Compound	Space group	System	Method	Remark	Result
Ag2InBSe4	I-4	-	LDA	-	hole effective mass (harmonic mean over directions) 0.585 m₀
AgLiCdSiS₄	I4̄, no. 82	-	HSE	-	bulk modulus B0 51 GPa
HgIn₂Se₂Te₂	C2, no. 5	-	GW (G0W0 from HSE06)	-	calculated VBM–CBM gap 1.5 eV
Ca₂Pd₃Zn	R3̄m, no. 166	-	MACE-MPA-0 (machine-learned potential)	-	bulk modulus B0 74 GPa
V5Al	Cmmm	at 5 GPa	HSE	-	calculated VBM–CBM gap 0.0 eV
SrZnAsI	R3̄m, no. 166	-	HSE06+D3(BJ)	-	atomic volume 28 Å³/atom
TiAuGa₂	P4/mmm, no. 123	-	BLYP	-	atomic volume 17 Å³/atom
Cu3Au-type Cu₃Pt	-	-	r²SCAN	-	bulk modulus B0 189 GPa
ordered In₀.₅Al₁.₅BAs₃	P3m1, no. 156	-	PET-OMat-S (machine-learned potential)	-	lowest zone-center optical phonon frequency (negative if imaginary) 38.18 cm^-1
Al₂Si₂O₇	C2/m, no. 12	-	r²SCAN	-	mean interatomic distance between aluminum and its 6 nearest neighbouring atoms 1.951 Å
ordered RbSnP₀.₅Sb₀.₅	P3m1, no. 156	-	GGA-PBEsol	-	CBM effective mass 0.61 m₀
Sn₃SSeTe	Cm, no. 8	-	MACE-MPA-0 (machine-learned potential)	-	highest Γ-point phonon frequency of the simulation cell 198.2 cm^-1
Fe₄ZrSi₃	P4/mmm, no. 123	-	GGA-PBEsol	-	atomic volume 11 Å³/atom
Sc₂Se₂Te	R3̄m, no. 166	-	MGGAC	-	hole effective mass (harmonic mean over directions) 0.330 m₀
ordered Hf₀.₂₅Zr₀.₇₅S₂	Pm, no. 6	-	rVV10	-	bulk modulus B0 39 GPa
GeSiC	P3m1, no. 156	-	HSE12s	-	calculated VBM–CBM gap 0.0 eV
Ca₃MgCu₂	P4/mmm, no. 123	-	LDA	-	E_f 0.0 eV/atom
CsH₂I	Pmmn, no. 59	(001) in-plane biaxial strain of +0.8%	mBEEF	-	energy relative to the unstrained structure 0.101 meV per atom; average in-plane stress (tensile positive) 0.102 GPa
Mg₃Ir₂PtIn₃	P6̄2m, no. 189	-	GGA-PBEsol	-	atomic volume 17 Å³/atom
Zr3IrCoNiAl3	P-6	-	PET-OMat-S (machine-learned potential)	-	polycrystalline shear modulus in the Voigt-Reuss-Hill approximation 62.48 GPa; Young's modulus E in the Hill approximation 163.5 GPa; elastic tensor component C11 217.6 GPa; elastic tensor component C12 86.83 GPa; elastic tensor component C13 124.1 GPa; elastic tensor component C33 173.9 GPa
lithium monouranate (Li₂UO₄)	I4/mmm, no. 139	-	r²SCAN	-	lowest zone-center optical phonon frequency (negative if imaginary) -230.1 cm^-1; mean high-frequency relative permittivity 3.829; static refractive index n(0) averaged over directions 1.957; birefringence n∥ − n⊥ relative to the optic axis -0.257
EuPd₂Pt₂Ag	Imm2, no. 44	-	GGA-PBEsol	-	lowest zone-center optical phonon frequency (negative if imaginary) 59.42 cm^-1
LaYPd₂	P4/mmm, no. 123	-	PET-OMat-S (machine-learned potential)	-	elastic tensor component C44 14.37 GPa; Poisson's ratio (Hill) 0.382; longitudinal sound velocity vl (polycrystalline) 3.630 km s⁻¹; polycrystalline transverse sound velocity 1.587 km s⁻¹; θD from elastic constants 186.8 K
Sr2La2NaLiS2Se4	Amm2	-	GGA-PBEsol	doubtful: the cell and its end members may not have kept one structure	ΔH_mix relative to SrLaNaSSe₂ (Cmcm) and SrLaLiSSe₂ (Cmcm) 1.247 meV per atom
Ag₃Ga	Pm3̄m, no. 221	-	HSE12	-	calculated VBM–CBM gap 0.0 eV
zirconium monotelluride (ZrTe)	P4/nmm, no. 129	-	r²SCAN	-	DOS within ~0.4 eV of EF 0.563 states/eV per atom; highest Γ-point phonon frequency of the simulation cell 198.3 cm^-1
AuAlSe2	R-3m	-	optB88-vdW	doubtful: it includes the strain energy of another functional's geometry	E_f -0.6 eV/atom
RaCaSeTe	R3m, no. 160	-	N12	-	calculated VBM–CBM gap 1.7 eV
V₂TaSi₂	P4/mbm, no. 127	-	GGA-PBEsol	doubtful	room-temperature resistivity 88 micro-ohm cm
KCdSbBrCl₅	P1, no. 1	-	GGA-PBEsol	-	polycrystalline shear modulus in the Voigt-Reuss-Hill approximation 5.26 GPa; Young's modulus E in the Hill approximation 14.05 GPa; highest Γ-point phonon frequency of the simulation cell 237.7 cm^-1; ΔH_mix relative to KCdSbCl₆ (P312) and KCdSbBr₆ (P312) 0.096 meV per atom; Poisson's ratio (Hill) 0.335; longitudinal sound velocity vl (polycrystalline) 2.601 km s⁻¹
BaPtSb	P-6m2	-	HSE	doubtful: it includes the strain energy of another functional's geometry	E_f -1.1 eV/atom
CaLa₃	P6̄m2, no. 187	cell parameters taken from CaY₃	AM05	-	DOS within ~0.2 eV of EF 1.532 states/eV per atom